{"formula": "tetragonal NaSc26Bi13", "sg": "#139", "xc": "r2SCAN+rVV10", "density [g/cm³]": 6.68, "E_coh [eV per atom]": 4.22, "electronic DOS g(EF) [per eV per atom]": 0.65}
{"formula": "rhombohedral W8Ge", "sg": "#148", "xc": "r2SCAN meta-GGA", "density [g/cm³]": 18.13, "ΔE vs. competing phases [meV atom⁻¹]": 121, "E_coh [eV per atom]": 7.39, "electronic DOS g(EF) [per eV per atom]": 0.51}
{"formula": "BeB12N2", "sg": "R-3m", "xc": "r2SCAN+rVV10", "density [g/cm³]": 2.58, "ΔE vs. competing phases [meV atom⁻¹]": -75, "E_coh [eV per atom]": 6.41}
{"formula": "rhombohedral Y2B2O", "sg": "#166", "xc": "r2SCAN meta-GGA", "density [g/cm³]": 5.57, "ΔE vs. competing phases [meV atom⁻¹]": -1, "E_coh [eV per atom]": 6.36, "electronic DOS g(EF) [per eV per atom]": 0.28}
{"formula": "hexagonal PaAl3", "sg": "#194", "xc": "DFT (PBEsol)", "density [g/cm³]": 6.77, "ΔE vs. competing phases [meV atom⁻¹]": -4, "electronic DOS g(EF) [per eV per atom]": 1.06}
{"formula": "tetragonal ZnGa2GeP4", "sg": "#82", "xc": "r2SCAN meta-GGA", "density [g/cm³]": 4.15, "ΔE vs. competing phases [meV atom⁻¹]": 8, "E_coh [eV per atom]": 3.47}
{"formula": "orthorhombic CaCo2O4", "sg": "#59", "xc": "DFT (PBEsol)", "density [g/cm³]": 5.00, "ΔE vs. competing phases [meV atom⁻¹]": -15}
{"formula": "orthorhombic In2ClF", "sg": "#26", "xc": "r2SCAN+rVV10", "density [g/cm³]": 4.84, "ΔE vs. competing phases [meV atom⁻¹]": 67, "E_coh [eV per atom]": 3.26}
{"formula": "monoclinic TaNb6W3", "sg": "#11", "xc": "r2SCAN meta-GGA", "density [g/cm³]": 12.40, "ΔE vs. competing phases [meV atom⁻¹]": 30, "E_coh [eV per atom]": 7.06, "electronic DOS g(EF) [per eV per atom]": 0.95}
{"formula": "tetragonal NaMnAs", "sg": "#129", "xc": "r2SCAN meta-GGA", "density [g/cm³]": 4.14, "E_coh [eV per atom]": 3.08, "experimental value": "density = 4.09 g/cm³ (Cu2Sb type, measured density)"}
{"formula": "CrB-type zirconium monosilicide", "xc": "r2SCAN meta-GGA", "density [g/cm³]": 5.62, "ΔE vs. competing phases [meV atom⁻¹]": -103, "E_coh [eV per atom]": 6.15, "electronic DOS g(EF) [per eV per atom]": 0.24, "experimental value": "ZrSi (phase not stated): density = 5.654 g/cm³ (X-ray)"}
{"formula": "orthorhombic Mo5B6", "sg": "#65", "xc": "r2SCAN meta-GGA", "density [g/cm³]": 8.34, "ΔE vs. competing phases [meV atom⁻¹]": 46, "E_coh [eV per atom]": 6.39, "electronic DOS g(EF) [per eV per atom]": 0.40}
{"formula": "cubic PaTe", "sg": "#221", "xc": "r2SCAN+rVV10", "density [g/cm³]": 11.19, "ΔE vs. competing phases [meV atom⁻¹]": 35, "E_coh [eV per atom]": 5.48, "electronic DOS g(EF) [per eV per atom]": 0.98}
{"formula": "Ta3Re2CoSi3", "sg": "P-62m", "xc": "r2SCAN meta-GGA", "density [g/cm³]": 13.57, "E_coh [eV per atom]": 6.93, "electronic DOS g(EF) [per eV per atom]": 0.316}
{"formula": "tetragonal NaMgZnAlS4", "sg": "#82", "xc": "r2SCAN meta-GGA", "density [g/cm³]": 2.54, "ΔE vs. competing phases [meV atom⁻¹]": 41, "E_coh [eV per atom]": 3.79}
{"formula": "Ti2Ta2AlC3", "sg": "P63/mmc", "xc": "r2SCAN meta-GGA", "density [g/cm³]": 8.66, "ΔE vs. competing phases [meV atom⁻¹]": 33, "E_coh [eV per atom]": 7.26, "electronic DOS g(EF) [per eV per atom]": 0.53}
{"formula": "tetragonal Ta3W2SiB2", "sg": "#108", "xc": "r2SCAN meta-GGA", "density [g/cm³]": 14.97, "ΔE vs. competing phases [meV atom⁻¹]": 41, "E_coh [eV per atom]": 7.67, "electronic DOS g(EF) [per eV per atom]": 0.34}
{"formula": "hexagonal Nd2PtSi3", "sg": "#180", "xc": "r2SCAN meta-GGA", "density [g/cm³]": 7.50, "ΔE vs. competing phases [meV atom⁻¹]": -77, "electronic DOS g(EF) [per eV per atom]": 0.44}
{"formula": "tetragonal Bi2Re3O12", "sg": "#139", "xc": "r2SCAN meta-GGA", "density [g/cm³]": 8.72, "ΔE vs. competing phases [meV atom⁻¹]": 1, "E_coh [eV per atom]": 5.26, "electronic DOS g(EF) [per eV per atom]": 0.12}
{"formula": "orthorhombic CoNi", "sg": "#51", "xc": "r2SCAN meta-GGA", "density [g/cm³]": 9.18, "ΔE vs. competing phases [meV atom⁻¹]": 9, "E_coh [eV per atom]": 4.71, "electronic DOS g(EF) [per eV per atom]": 0.54}
{"formula": "Ni (nickel)", "case": "spin polarisation off", "xc": "r2SCAN meta-GGA", "density [g/cm³]": 9.38, "E_coh [eV per atom]": 4.53, "electronic DOS g(EF) [per eV per atom]": 3.422, "experimental value": "Ni (Fm-3m): cohesive energy = 103 kcal/mol, or 4.47 eV per atom (heat of atomisation); Ni (fcc, Fm-3m): density = 8.8 g/cm³ (293 K)"}
{"formula": "tetragonal HfO2 (hafnia)", "sg": "#137", "xc": "r2SCAN meta-GGA", "density [g/cm³]": 10.50, "ΔE vs. competing phases [meV atom⁻¹]": 48, "E_coh [eV per atom]": 7.77, "experimental value": "HfO2 (phase not stated): cohesive energy = 7.815 eV per atom (heats of formation); HfO2 (tetragonal, P42/nmc): density = 10 g/cm³"}
{"formula": "monoclinic Ca4PbTi3O12", "sg": "#14", "xc": "DFT (PBEsol)", "density [g/cm³]": 4.99, "ΔE vs. competing phases [meV atom⁻¹]": 25}
{"formula": "tetragonal Be5Zn7P8", "sg": "#115", "xc": "r2SCAN meta-GGA", "density [g/cm³]": 3.86, "E_coh [eV per atom]": 3.08}